methylated amorphous SiO2 (a model of SiOCH), with 2.8 Si-CH3 and 1.4 OH per nm², carrying the product of O-H* + Mo(MeCp)(CO)2(NO) → O-Mo(CO)2(NO)* + MeCpH, reaction Mo(CO)2(NO)* + H2 → MoH(CO)2(NO)* + H* (with that H on an atom that held the fragment), 1.45 nm² cell, gas at 10 Pa; transition-state theory on HSE06-D3(BJ)//r²SCAN+rVV10 (remark: not checked against measurements; one patch of a glass that a learned potential made; the product can fall back, so it assumes a further step that takes 1 s; the slab may have a lower form; with estimated vibrations); log10 of the net rate per site in s⁻¹, ignoring competing reactions (150 °C): -19.7; log10 of the net rate per site in s⁻¹, ignoring competing reactions (250 °C): -18.1; log10 of the net rate per site in s⁻¹, ignoring competing reactions (350 °C): -17.1; log10 of the net rate per site in s⁻¹, ignoring competing reactions (450 °C): -16.3
amorphous Al2O3 with 7.2 OH per nm², reaction O-[C3H9Si]* + WOCl4 → O-WOCl3* + [C3H9Si]Cl at a full inhibitor layer of (dimethylamino)trimethylsilane (bound by SiMe3(NMe2) + H* → SiC3H9* + C2H7N; 2.7 per nm²), less one molecule per cell,, 1.11 nm² cell, gas at 10 Pa; transition-state theory on r²SCAN+rVV10 (remark: not checked against measurements; one patch of a glass that a learned potential made; the slab has a lower form; with estimated vibrations); log10 of the prefactor of the reaction from the adsorbed state in s⁻¹ (400 °C): 13.2; log10 of the rate constant of the reaction from the adsorbed state in s⁻¹ (400 °C): 2.3
a-HfO2 with an OH site density of 6.7 sites/nm², reaction GaCl3 → GaCl2* + Cl* at a full inhibitor layer of aniline (bound by aniline + OH* → C6H6N* + H2O; 4.2 per nm²), 1.19 nm² surface unit cell; HSE06-D3(BJ)//r²SCAN+rVV10 (remark: not checked against measurements; one patch of a glass that a learned potential made); reaction energy (from the separated reactants to the adsorbed products): -0.32 eV
pristine Ru(0001), reaction [C5H14NSi]* + Hf(OiPr)4 → OiPr* + [C5H14NSi]Hf(OiPr)3* (Hf(OiPr)4 = tetraisopropoxohafnium) at a full inhibitor layer of (dimethylamino)trimethylsilane (bound by SiMe3(NMe2) → SiC5H14N* + ½ H2; 1.9 per nm²), in-plane cell area 1.57 nm², pressure of the gas 10 Pa; transition-state theory on optB88-vdW//r²SCAN+rVV10 (remark: not checked against measurements; an unconfirmed saddle; with estimated vibrations); log10 of the rate constant of the reaction from the adsorbed state in s⁻¹ (250 °C): -8.5
clean TiN(100), reaction Mo(CO)6 → Mo(CO)5* + CO* at a full inhibitor layer of hexafluoroacetylacetone (enol) (bound by Hhfac → C5HO2F6* + ½ H2; 2.8 per nm²), less one molecule per cell,, 1.78 nm² surface unit cell; r²SCAN+rVV10 (remark: not checked against measurements; its electronic state is in doubt); transition-state energy (relative to the separated reactants): 0.74 eV; activation barrier (from the adsorbed state): 1.54 eV; shift of the transition-state energy by the inhibitor (inhibited less uninhibited surface, each at its best site): 1.83 eV; reaction energy (from the separated reactants to the adsorbed products): -0.02 eV
pristine Cu(111), reaction Ru(EtCp)2 → Ru(EtCp)* + EtCp* (Ru(EtCp)2 = bis(ethylcyclopentadienyl)ruthenium) at a full inhibitor layer of octylphosphonic acid (bound by OctPO3H2 → PC8H18O3* + ½ H2; 5.4 per nm²), 1.48 nm² surface unit cell; r²SCAN+rVV10 (remark: not checked against measurements; a surface atom is drawn up, over an unknown barrier; from a constrained structure, not a true saddle; the inhibitors move aside, over an unknown barrier); transition-state energy (relative to the separated reactants): 8.46 eV; activation barrier (from the adsorbed state): 8.96 eV
bare Mo(110), reaction Mo(CO)6 → Mo(CO)5* + CO* at a full inhibitor layer of iodoethane (bound by EtI → C2H5* + I*; 2.6 per nm²), less one molecule per cell,, 1.54 nm² cell; rev-vdW-DF2//r²SCAN+rVV10 (remark: not checked against measurements; from a constrained structure, not a true saddle; other bonds change too; the inhibitors move aside, over an unknown barrier; the top is only an upper limit; the top may be a constrained point on the way into the layer); transition-state energy (relative to the separated reactants): -0.97 eV; shift of the transition-state energy by the inhibitor (inhibited less uninhibited surface, each at its best site): 3.65 eV
Ru(0001) surface covered by disordered RuO2 with 3.8 OH/nm² (Ru native-oxide model), reaction MoCl5 → MoCl4* + Cl* at a full inhibitor layer of acetylacetone (enol) (bound by Hacac + OH* → C5H7O2* + H2O; 2.5 per nm²), 1.57 nm² surface unit cell; r²SCAN+rVV10 (remark: one patch of a glass that a learned potential made); Bader charge of the reacting Ru atom at the transition state: 1.33 e; Bader charge of the reacting Mo atom at the transition state: 2.21 e; Bader charge of the reacting Cl atom at the transition state: -0.45 e
buckled-dimer p(2×2) phase of the clean (100) face of germanium, reaction Ge2H6 → GeH3* + GeH3*, 1.28 nm² surface unit cell; rev-vdW-DF2//r²SCAN+rVV10 (remark: r2SCAN+rVV10 missed its lab check on barriers; a lower path may exist; an approximate top, which may be no true saddle); activation barrier (from the adsorbed state): 0.56 eV; transition-state energy (relative to the separated reactants): 0.06 eV
Si0.5Ge0.5(100)-(2×1), with one Cl on each dimer atom, (tert-butyl)phosphine adsorbed, 1.22 nm² cell; rev-vdW-DF2//r²SCAN+rVV10 (remark: not checked against measurements; a lower, reacted state exists; one random arrangement of the alloy); molecular adsorption energy (negative if bound): -0.31 eV
W(110), with half a layer of O in threefold hollows (2×1), reaction Ru(tmm)(CO)3 → Ru(CO)3* + tmm* (Ru(tmm)(CO)3 = tricarbonyl(trimethylenemethane)ruthenium), 1.13 nm² cell, gas at 10 Pa; transition-state theory on rev-vdW-DF2//r²SCAN+rVV10 (remark: this method missed its lab check on sticking probabilities; a bond of the adsorbed molecule is much longer than in the gas; a lower, reacted state exists; a structure isn't fully relaxed; the saddle covers only part of the step; the saddle may be that of another motion; with estimated vibrations); log10 of the net rate per site in s⁻¹, ignoring competing reactions (150 °C): -5.8; log10 of the net rate per site in s⁻¹, ignoring competing reactions (250 °C): -5.2; log10 of the net rate per site in s⁻¹, ignoring competing reactions (350 °C): -4.8; log10 of the net rate per site in s⁻¹, ignoring competing reactions (450 °C): -4.4
amorphous WO3 with 4.1 OH/nm² (model of the native oxide on W), reaction C4H10O3P* + H2 → BuPO3H2 + H* at a full inhibitor layer of butylphosphonic acid (bound by BuPO3H2 + OH* → PC4H10O3* + H2O; 1.4 per nm²), in-plane cell area 1.46 nm², pressure of the gas 10 Pa; transition-state theory on ωB97M-V//r²SCAN+rVV10 (remark: r2SCAN+rVV10 missed its lab check on layers' densities and losses; a lower path may exist; one patch of a glass that a learned potential made; other bonds change too); log10 of the net rate per site in s⁻¹, ignoring competing reactions (150 °C): -26.4; log10 of the net rate per site in s⁻¹, ignoring competing reactions (250 °C): -21.0; log10 of the net rate per site in s⁻¹, ignoring competing reactions (350 °C): -17.2; log10 of the net rate per site in s⁻¹, ignoring competing reactions (450 °C): -14.6
silicon (100)-(2×1) surface in which every dimer carries one NH2 group and one hydrogen atom (NH2 always on the same side of the row), reaction Ru(tmm)(CO)3 → Ru(tmm)(CO)2* + CO (Ru(tmm)(CO)3 = tricarbonyl(trimethylenemethane)ruthenium), in-plane cell area 1.18 nm², pressure of the gas 10 Pa; transition-state theory on optB88-vdW//r²SCAN+rVV10 (remark: r2SCAN+rVV10 missed its lab check on sticking probabilities); Arrhenius activation energy of the reaction from the adsorbed state (250 °C): 1.60 eV; log10 of the rate constant of the reaction from the adsorbed state in s⁻¹ (250 °C): -2.3; log10 of the reverse rate constant in s⁻¹ (250 °C): 4.7; log10 of the reaction probability per collision (250 °C): -14.3
4H-SiC(0001), with one H on each top Si atom, reaction Si-H* + Hf(NEtMe)4 → Si-NEtMe* + HfH(NEtMe)3 (Hf(NEtMe)4 = tetrakis(ethylmethylamido)hafnium), 1.56 nm² cell, gas at 10 Pa; transition-state theory on r²SCAN+rVV10 (remark: this method missed its lab check on sticking probabilities; a lower path may exist; on the hexagonally stacked one of this polytype's two terraces; with estimated vibrations); log10 of the net rate per site in s⁻¹, ignoring competing reactions (150 °C): -30.1; log10 of the net rate per site in s⁻¹, ignoring competing reactions (250 °C): -25.3; log10 of the net rate per site in s⁻¹, ignoring competing reactions (350 °C): -22.0; log10 of the net rate per site in s⁻¹, ignoring competing reactions (450 °C): -19.6
uncovered cubic TaN(100) in a distorted form, reaction MoOF4 → MoF4* + O*, in-plane cell area 1.54 nm², pressure of the gas 10 Pa; transition-state theory on rev-vdW-DF2//r²SCAN+rVV10 (remark: this method missed its lab check on sticking probabilities; a lower path may exist; a structure isn't fully relaxed; its electronic state is in doubt; other bonds change too; the ideal slab's distortion is peculiar to this cell); log10 of the reverse rate constant in s⁻¹ (250 °C): -2.3
amorphous Si3N4 with 4.3 NH2 and 4.3 NH per nm², reaction N-[C6H12BO2]* + Ru(EtCp)2 → N-Ru(EtCp)* + [C6H12BO2]EtCp (Ru(EtCp)2 = bis(ethylcyclopentadienyl)ruthenium) at a full inhibitor layer of pinacolborane (bound by HBpin + H* → BC6H12O2* + H2; 1.7 per nm²), 1.16 nm² cell, gas at 10 Pa; transition-state theory on rev-vdW-DF2//r²SCAN+rVV10 (remark: not checked against measurements; from a constrained structure, not a true saddle; its edge-sharing tetrahedra may be unusually reactive; one patch of a glass that a learned potential made; the final products' energy is unknown; the slab has a lower form; with estimated vibrations); log10 of the net rate per site in s⁻¹, ignoring competing reactions (150 °C): -67.5; log10 of the net rate per site in s⁻¹, ignoring competing reactions (250 °C): -54.9; log10 of the net rate per site in s⁻¹, ignoring competing reactions (350 °C): -46.3